Calculated properties

Formula	Symmetry	Method	Result
triclinic C13H13NO2S	#2	r2SCAN with spin–orbit coupling	valence-band spin splitting 0.00 meV; spin-splitting parameter α of the valence band 0.00 eV Å; CB spin splitting 0.00 meV; conduction-band spin-splitting coefficient α 0.00 eV Å
orthorhombic Mg2BN2Cl	#61	r2SCAN with spin–orbit coupling	valence-band spin splitting 0.00 meV; spin-splitting parameter α of the valence band 0.00 eV Å; CB spin splitting 0.00 meV; conduction-band spin-splitting coefficient α 0.00 eV Å
Ba2Zn2P2O	C2/m	r2SCAN with spin–orbit coupling	valence-band spin splitting 0.00 meV; spin-splitting parameter α of the valence band 0.00 eV Å; CB spin splitting 0.00 meV; conduction-band spin-splitting coefficient α 0.00 eV Å
triclinic C12H19N3O2	#2	r2SCAN with spin–orbit coupling	valence-band spin splitting 0.00 meV; spin-splitting parameter α of the valence band 0.00 eV Å; CB spin splitting 0.00 meV; conduction-band spin-splitting coefficient α 0.00 eV Å
trigonal SnLaCsI6	#149	r2SCAN with spin–orbit coupling	valence-band spin splitting 56 meV; CB spin splitting 57 meV
orthorhombic AgYBaTe2S	#63	r2SCAN with spin–orbit coupling	valence-band spin splitting 0.00 meV; spin-splitting parameter α of the valence band 0.00 eV Å; CB spin splitting 0.00 meV; conduction-band spin-splitting coefficient α 0.00 eV Å
monoclinic SbOSe	#5	r2SCAN with spin–orbit coupling	valence-band spin splitting 18 meV; spin-splitting parameter α of the valence band 0.37 eV Å; CB spin splitting 75 meV
BiN3S4Cl4	P-1	r2SCAN with spin–orbit coupling	valence-band spin splitting 0.00 meV; spin-splitting parameter α of the valence band 0.00 eV Å; CB spin splitting 0.00 meV; conduction-band spin-splitting coefficient α 0.00 eV Å
Bi3SeBr7	P3m1	r2SCAN with spin–orbit coupling	valence-band spin splitting 9 meV; CB spin splitting 28 meV; conduction-band spin-splitting coefficient α 0.45 eV Å
triclinic Sr2ZnSe3O9	#2	r2SCAN with spin–orbit coupling	valence-band spin splitting 0.00 meV; spin-splitting parameter α of the valence band 0.00 eV Å; CB spin splitting 0.00 meV; conduction-band spin-splitting coefficient α 0.00 eV Å
Cs2CaV2O7	P21/c	r2SCAN with spin–orbit coupling	valence-band spin splitting 0.00 meV; spin-splitting parameter α of the valence band 0.00 eV Å; CB spin splitting 0.00 meV; conduction-band spin-splitting coefficient α 0.00 eV Å
rhombohedral Cu3LaS3	#148	r2SCAN with spin–orbit coupling	valence-band spin splitting 0.00 meV; spin-splitting parameter α of the valence band 0.00 eV Å; CB spin splitting 0.00 meV; conduction-band spin-splitting coefficient α 0.00 eV Å
orthorhombic HfLiCsS3	#63	r2SCAN with spin–orbit coupling	valence-band spin splitting 0.00 meV; spin-splitting parameter α of the valence band 0.00 eV Å; CB spin splitting 0.00 meV; conduction-band spin-splitting coefficient α 0.00 eV Å
rhombohedral Lu2Cs3Cl9	#167	r2SCAN with spin–orbit coupling	valence-band spin splitting 0.00 meV; spin-splitting parameter α of the valence band 0.00 eV Å; CB spin splitting 0.00 meV; conduction-band spin-splitting coefficient α 0.00 eV Å
monoclinic C15H20N4	#12	r2SCAN with spin–orbit coupling	valence-band spin splitting 0.00 meV; spin-splitting parameter α of the valence band 0.00 eV Å; CB spin splitting 0.00 meV; conduction-band spin-splitting coefficient α 0.00 eV Å
monoclinic C5H5CuIN3O	#15	r2SCAN with spin–orbit coupling	valence-band spin splitting 0.00 meV; spin-splitting parameter α of the valence band 0.00 eV Å; CB spin splitting 0.00 meV; conduction-band spin-splitting coefficient α 0.00 eV Å
monoclinic CeKBr5	#15	r2SCAN with spin–orbit coupling	valence-band spin splitting 0.00 meV; spin-splitting parameter α of the valence band 0.00 eV Å; CB spin splitting 0.00 meV; conduction-band spin-splitting coefficient α 0.00 eV Å
orthorhombic MgKRbH4	#63	r2SCAN with spin–orbit coupling	valence-band spin splitting 0.00 meV; spin-splitting parameter α of the valence band 0.00 eV Å; CB spin splitting 0.00 meV; conduction-band spin-splitting coefficient α 0.00 eV Å
monoclinic ordered HfSe1.5S1.5	#6	r2SCAN with spin–orbit coupling	valence-band spin splitting 0.00 meV; spin-splitting parameter α of the valence band 0.05 eV Å; CB spin splitting 3 meV; conduction-band spin-splitting coefficient α 0.10 eV Å
Ba3HfNb4O15	P4bm	r2SCAN with spin–orbit coupling	valence-band spin splitting 4 meV; CB spin splitting 8 meV
LaAg2BiO2S2	P4mm	r2SCAN with spin–orbit coupling	valence-band spin splitting 9 meV; spin-splitting parameter α of the valence band 0.26 eV Å; CB spin splitting 0.00 meV; conduction-band spin-splitting coefficient α 0.11 eV Å
orthorhombic K5SbO4Br2	#38	r2SCAN with spin–orbit coupling	valence-band spin splitting 1 meV; CB spin splitting 0.00 meV
monoclinic CaSi2O5	-	r2SCAN with spin–orbit coupling	valence-band spin splitting 0.00 meV; spin-splitting parameter α of the valence band 0.00 eV Å; CB spin splitting 0.00 meV; conduction-band spin-splitting coefficient α 0.00 eV Å
monoclinic MgCa2BaCl8	#10	r2SCAN with spin–orbit coupling	valence-band spin splitting 0.00 meV; spin-splitting parameter α of the valence band 0.00 eV Å; CB spin splitting 0.00 meV; conduction-band spin-splitting coefficient α 0.00 eV Å
monoclinic LiSeF5	#9	r2SCAN with spin–orbit coupling	valence-band spin splitting 0.00 meV; CB spin splitting 6 meV; conduction-band spin-splitting coefficient α 0.09 eV Å
monoclinic C4H2N2O2STl2	#14	r2SCAN with spin–orbit coupling	valence-band spin splitting 0.00 meV; spin-splitting parameter α of the valence band 0.00 eV Å; CB spin splitting 0.00 meV; conduction-band spin-splitting coefficient α 0.00 eV Å
tetragonal Sr3GeO5	#130	r2SCAN with spin–orbit coupling	valence-band spin splitting 0.00 meV; spin-splitting parameter α of the valence band 0.00 eV Å; CB spin splitting 0.00 meV; conduction-band spin-splitting coefficient α 0.00 eV Å
monoclinic ZrHg3Se2Br6	#14	r2SCAN with spin–orbit coupling	valence-band spin splitting 0.00 meV; spin-splitting parameter α of the valence band 0.00 eV Å; CB spin splitting 0.00 meV; conduction-band spin-splitting coefficient α 0.00 eV Å
monoclinic Na3Au(S2O3)2·2H2O	#14	r2SCAN with spin–orbit coupling	valence-band spin splitting 0.00 meV; spin-splitting parameter α of the valence band 0.00 eV Å; CB spin splitting 0.00 meV; conduction-band spin-splitting coefficient α 0.00 eV Å
triclinic C12H10Cl2N2Zn	#2	r2SCAN with spin–orbit coupling	valence-band spin splitting 0.00 meV; spin-splitting parameter α of the valence band 0.00 eV Å; CB spin splitting 0.00 meV; conduction-band spin-splitting coefficient α 0.00 eV Å
cubic silver thiophosphate	#218	r2SCAN with spin–orbit coupling	valence-band spin splitting 0.00 meV; CB spin splitting 0.00 meV
rhombohedral Zr7MnCs3Cl20	#167	r2SCAN with spin–orbit coupling	valence-band spin splitting 0.00 meV; spin-splitting parameter α of the valence band 0.00 eV Å; CB spin splitting 0.00 meV; conduction-band spin-splitting coefficient α 0.00 eV Å